Computed values

amorphous In-Ga-Zn oxide (In:Ga:Zn = 1:2:1), In atom (bonded to 6 O; 2.25 Å from the defect) at an O vacancy holding one H (charge -1; as H on metal; the missing O was bonded to 1 In, 2 Ga and 1 Zn; nearest metals Ga at 1.8 Å, In at 2.0 Å, In at 2.2 Å, Zn at 2.5 Å and In at 3.2 Å) by r2SCAN (remark: not checked against measurements; a learned potential made the glass; the structure isn't a minimum in HSE06; metals trap two of the electrons, and in HSE06 such forms are almost never as stable as charge +1; without the cell's charged background, about 0.2 eV higher per unit of positive charge; with the core hole its sign may differ) -> In 1s XPS binding energy shift (initial-state approximation) referenced to the mean of all In sites in the defect-free film -0.12 eV, ΔE_B(In 1s, initial state) with respect to the same site in the defect-free cell 0.28 eV
Si4O5N2-on-silicon system with (001) substrate orientation, Si atom (bonded to 4 O at 1.59 to 1.77 Å; 1.8 Å from the defect's centre; 4.2 Å into the amorphous Si4O5N2 from the interface) at an N vacancy (charge +1; 3.0 Å into the amorphous Si4O5N2 from the interface) in a stack by PBEsol ΔSCF on HSE06 geometries (remark: atoms' shifts narrowly missed their lab check; one small model of the interface; atoms move off their sites; the frozen core made Si's shifts 12% too large in test molecules; includes this model's interface dipole) -> ΔE_B(Si 2p) referenced to the mean E_B inside the Si without the defect 4.69 eV, initial-state contribution to the Si 2p core-level shift relative to the mean line position inside the defect-free Si 2.67 eV, contribution of final-state effects to ΔE_B(Si 2p), measured from the mean E_B inside the Si without the defect 2.02 eV
Ru (space group Fm-3m), Rh_Ru at the ISF on the (111) plane, relative to the bulk site by r2SCAN (VASP) (remark: not checked against measurements) -> site energy at 1.1 Å from the fault center (hexagonal stacking) 0.214 eV, site energy at 3.2 Å from the fault center (cubic stacking) 0.045 eV, site energy at 5.4 Å from the fault center (cubic stacking) -0.019 eV, site energy at 9.8 Å from the fault center (cubic stacking) -0.006 eV
polar orthorhombic (Pca21) HfO2, clamped to the polar phase's (011) plane at +2% biaxial strain, in its own lowest orientation by r2SCAN (remark: not checked against measurements) -> relative energy (polar Pca2_1 film = 0) 0.0 meV per formula unit
low-density a-InGaZnO4 model with ρ = 5.53 g·cm⁻³, O atom (bonded to 1 In, 1 Ga and 1 Zn; 3.23 Å from the defect) at an O vacancy holding one H (charge -1; as H on metal; the missing O was bonded to 3 In and 1 Ga; nearest metals Ga at 2.0 Å, In at 2.2 Å, In at 2.3 Å, In at 2.7 Å and In at 3.0 Å) by r2SCAN (remark: such values missed their lab check; a learned potential made the glass; metals trap two of the electrons, and in HSE06 such forms are almost never as stable as charge +1) -> ¹⁷O NMR quadrupolar coupling parameter C_Q 4.12 MHz, asymmetry η_Q of the quadrupole coupling tensor 0.26
a-SiO2 with an OH site density of 4.1 sites/nm², reaction O-H* + HfCl4 → O-HfCl3* + HCl at a full inhibitor layer of CF3COOH (bound by CF3COOH + OH* → C2O2F3* + H2O; 3.4 per nm²), A = 1.45 nm², P = 10 Pa by transition-state theory on r2SCAN+rVV10 (remark: not checked against measurements; one patch of a glass that a learned potential made; the slab has a lower form; with estimated vibrations) -> log10 of the net rate per site in s⁻¹ at 150 °C, ignoring competing reactions -6.8, log10 of the net rate per site in s⁻¹ at 250 °C, ignoring competing reactions -5.7, log10 of the net rate per site in s⁻¹ at 350 °C, ignoring competing reactions -4.9
bare Al(111), Al atom (bonded to 3 Cl, and to Al of the surface) of intact adsorbed AlCl3, coverage 0.91 per nm² by RPBE ΔSCF on r2SCAN+rVV10 geometries (remark: its lab check passed, but had no case like this) -> aluminum 2p3/2 electron binding energy below the Fermi level after calibration against a single experimental peak 73.95 eV, Al 2p3/2 relative binding energy (substrate line set to zero) 1.31 eV
amorphous Al2O3 with 7.2 OH per nm², reaction MoF6 → MoF5* + F* at a full inhibitor layer of bis(dimethylamino)dimethylsilane (bound by SiMe2(NMe2)2 + H* → SiC4H12N* + C2H7N; 1.8 per nm²), 1.11 nm² cell, gas at 10 Pa by transition-state theory on r2SCAN+rVV10 (remark: not checked against measurements; from a constrained structure, not a true saddle; in the adsorbed product the ligand only bridges to the surface; one patch of a glass that a learned potential made; other bonds change too; the slab has a lower form; the top may be a constrained point on the way into the layer; with estimated vibrations) -> log10 of the net rate per site in s⁻¹ at 250 °C, ignoring competing reactions 2.5, log10 of the net rate per site in s⁻¹ at 400 °C, ignoring competing reactions 2.1, log10 of the net rate per site in s⁻¹ at 550 °C, ignoring competing reactions 1.6
Si(100)-(2×1) with two Cl atoms per dimer, one at each end, intact adsorbed BuNH2, surface coverage 0.85 nm⁻² by r2SCAN on r2SCAN+rVV10 geometries -> adsorbate-induced vacuum level shift relative to the adsorbate-free surface -0.99 eV
arsenic dangling bond with two Ga back-bond neighbors near the interface between Al2O3 and As-terminated GaAs(001), 0.7 Å into the GaAs from interface 1, the upper As-terminated (001) face of GaAs against Al2O3, total charge +1, reaction: As-H + H on an anion → bare As + H2 by HSE06 + transition-state theory with a kT/h prefactor (remark: one path at one site in one model; the bonds that change differ from those named; not checked against measurements) -> log10 of the reverse-reaction rate per second with zero-point vibrational energy correction, 125 °C -13.4, log10 of the reverse-reaction rate per second with zero-point vibrational energy correction, 400 °C -2.4
hydrogenation of the surface acac ligand to Hacac* by H2O*, leaving OH*, on Ir(211), Hacac: acetylacetone (enol), acac: acetylacetonate by rev-vdW-DF2 (remark: this method missed its lab check) -> activation barrier with respect to the separately adsorbed reactants 0.28 eV
Mo (space group Im-3m), free-standing 2.9 nm thick (110) film, 13 atomic layers, with 7.1 N atoms/nm² adsorbed in an ordered layer on the top face, 300 K, current along [001] by RPBE on rescaled r2SCAN geometries (remark: not checked against measurements) -> conductance per unit width in the ballistic limit (Fermi energy shifted by -0.2 eV) 35.5 G₀/nm, conductance per unit width in the ballistic limit (Fermi energy shifted by -0.1 eV) 35.1 G₀/nm, conductance per unit width in the ballistic limit (Fermi energy shifted by +0.1 eV) 33.6 G₀/nm, conductance per unit width in the ballistic limit (Fermi energy shifted by +0.2 eV) 37.9 G₀/nm
O interstitial in amorphous In-Zn-O (In:Zn = 1:3), Fermi level at the conduction band edge, relative to ½O2 by DD-PBE0 (remark: a learned potential made the glass; not checked against measurements, and a related check on crystals missed) -> standard deviation of the formation energy over sites, charge state 0 0.13 eV, standard deviation of the formation energy over sites, charge state -2 0.26 eV
BP (space group F-43m), Shockley partial of 30° character, Burgers vector 1/6⟨112⟩, line along ⟨110⟩, glide plane (111), core structure: shuffle set, without the glide set's core column, dipole array with cores 15 Å apart by r2SCAN (remark: not checked against measurements) -> smallest bond angle in the phosphorus-core dislocation structure 103 °, widest bond angle at the phosphorus core 117 °, minimum Voronoi atomic volume deviation from the bulk value in the P dislocation core -4.1 %, upper limit of the per-atom Voronoi volume change with respect to the perfect crystal, P core 32.2 %
m-ZrO2, Zr-site Os, M_tot = 1 μ_B at q = -3, M_tot = 0 μ_B at q = -4, metastable state at q = -3 by DD-r2SCAN (remark: one charge is never the lowest (negative U)) -> mass-weighted structural difference ΔQ = (Σ m_i ΔR_i²)^½ between charge states -3 and -4 2.01 amu^½ Å, maximum atomic displacement between charge states -3 and -4 0.14 angstrom
δ-phase ZnCl2(100), reaction Zn(PMe3)* + PMe3(g) → Zn(PMe3)2* at a top Zn atom (originally bonded to 4 Cl), surface area of 1.82 nm² per cell by ωB97M-V//r2SCAN+rVV10 (remark: not checked against measurements; a state may be metastable) -> reaction energy of the ligand's uptake -0.81 eV
gas-phase ligand exchange via proton transfer MoCl5 + (CH3)3CNH2 → Mo((CH3)3CNH)Cl4 + HCl by r2SCAN-D4//ωB97X-D3(BJ) (remark: the same calculation in ωB97M-V missed its lab check on transition metals' reaction enthalpies) -> Δ_rH(298 K) -29.9 kJ mol⁻¹
the reaction Mo(NH2)Br3* → Mo(HBr)(NH)Br2* on Mo/N-terminated β-Mo2N(001) by r2SCAN+rVV10//rev-vdW-DF2 (remark: the same calculation in rev-vdW-DF2 missed its lab check; may include the slab's own magnetism) -> activation barrier relative to the adsorbed reactant 3.40 eV
gaseous Ge(GeH3)Cl3, name: trichloro(germyl)germane by r2SCAN-D4//ωB97X-D3(BJ) (remark: not checked against measurements) -> AIE 9.62 eV, EA_vert 0.42 eV, adiabatic electron affinity (EA_a) 1.61 eV, anion vertical detachment energy 3.26 eV
t-ZrO2 (space group P42/nmc) with uncompensated vacancies on 3.12% of the O sublattice, epitaxially matched to polar-phase (111) at 0% in-plane biaxial strain, oriented to minimize its own energy, Zr32O62 cell by r2SCAN+rVV10 (remark: this method missed its lab check) -> mean strain-clamped static permittivity, electronic plus ionic 48.0, out-of-plane static permittivity at fixed strain, fourfold axis about 55° from the film normal 50.6, lowest eigenvalue of the clamped static dielectric tensor 18.5, intermediate principal clamped static permittivity ε^S 57.6, maximum principal value of the clamped static dielectric tensor (constant strain) 67.8
pristine copper (111) substrate, intact adsorbed iPrOH, surface coverage 1.14 nm⁻² by r2SCAN on r2SCAN+rVV10 geometries -> work function Φ of the adsorbate/substrate system 3.92 eV
Zn2SnO4 (space group P4_122), Sn-site Sr by HSE06 (remark: a charge may not be stable) -> 300 K emission peak width (FWHM) for capture of a CBM electron by the -1 charge state 0.63 eV
gas-phase reaction [SbBr3]2 → 2 SbBr3 by r2SCAN-D4//PBE0-D3(BJ) (remark: not checked against measurements; the dimer is a loose pair) -> 298 K dissociation enthalpy 23.1 kJ mol⁻¹
the aqueous oxidation of the Si-Si bond of SiH2(OH)-SiH2OH (a cluster model of silicon) by HO2⁻, 3 further explicit waters, etchant at 1 mol/L, multistep oxidation by ωB97M-V/C-PCM//B3LYP-D4 (remark: this method missed its lab check; the change with temperature is unreliable) -> log10 of the reaction rate per bond in 1/s from the Eyring equation at 80 °C with 1 M etchant 8.0
NiSi2 (space group Fm-3m), interstitial Cl atom by PBEsol + defect scattering theory (remark: not checked against measurements; the real crystal may never be dilute in its defects; a host atom left its site as it relaxed; may depend on the cell's size) -> residual resistivity per atomic percent in the dilute limit 25.8 μΩ cm per at.%
gaseous Re(OH)2⁺, triplet, cation of: dihydroxorhenium by PBE0-D3(BJ)//ωB97X-D3(BJ) (remark: a ground state's spin is unsure) -> electronic energy of the quintet relative to the triplet -0.07 eV
WF6/θ-TaN(0001), bare Ta termination, non-dissociative adsorption, θ = 1.12 nm⁻² by vdW-DF2 (remark: the surface is metastable, as it has a lower form; at best metastable, as a reacted form is lower in r2SCAN+rVV10) -> shortest F(adsorbate)-Ta(surface) bond length 2.09 angstrom
isolated neutral Sn–Pt atom pair, in the lowest electronic state located by scalar-relativistic r2SCAN -> HOMO level at 1.5 Å separation -4.42 eV, HOMO level at 1.6 Å separation -4.81 eV, HOMO level at 1.8 Å separation -5.24 eV, HOMO level at 2 Å separation -5.37 eV, HOMO level at 2.2 Å separation -5.29 eV
indium gallium oxide (amorphous, 1 In per 1 Ga), O atom (bonded to 1 In and 2 Ga; 2.71 Å from the defect) at an O vacancy holding one H (charge +1; as H on metal; the missing O was bonded to 1 In and 2 Ga; nearest metals Ga at 1.7 Å, In at 2.2 Å, Ga at 2.8 Å, In at 3.4 Å and Ga at 3.6 Å) by r2SCAN (remark: not checked against measurements; a learned potential made the glass; includes a lasting rearrangement of the glass; without the cell's charged background, about 0.2 eV higher per unit of positive charge; with the core hole its sign may differ) -> O 1s XPS binding energy shift (initial-state approximation) referenced to the mean of all O sites in the defect-free film 0.07 eV, ΔE_B(O 1s, initial state) with respect to the same site in the defect-free cell 0.12 eV
adsorbed BF + adsorbed H → adsorbed HF + adsorbed B over W(110) by optB88-vdW//rev-vdW-DF2 (remark: not checked against measurements) -> reaction energy E_rxn, non-interacting separate adsorbates 2.07 eV
the reaction WO2Cl2(g) + 5 SiH4(g) → WSi2(s) + SiCl2(g) + 2 SiO(g) + 10 H2(g) by RPBE//rev-vdW-DF2 (remark: this method missed its lab check, putting depositions too far uphill) -> electronic reaction energy ΔE_r 2.70 eV, reaction free energy ΔG(T = 200 °C, p_i = 1 bar for each gas) -1.56 eV, reaction free energy ΔG(T = 300 °C, p_i = 1 bar for each gas) -2.36 eV, reaction free energy ΔG(T = 400 °C, p_i = 1 bar for each gas) -3.18 eV
polar orthorhombic (Pca21) ZrO2 with Mn on 3.12% of the cation sites and compensating vacancies on 1.56% of the O sites, stress-free, one quasi-random Zr31MnO63 cell, uniform polarization reversal with oxygen crossing the cation planes, through Pbcm by r2SCAN+rVV10 -> average anion displacement relative to the cations 0.700 angstrom, average dynamical charge per anion along the switching path -2.00 e